Simulation summary

WMo<sub>3</sub>SeTe<sub>7</sub> [Pm] / PBE+D3(BJ) / DOS within ~0.4 eV of E<sub>F</sub> 0.348 states/eV per atom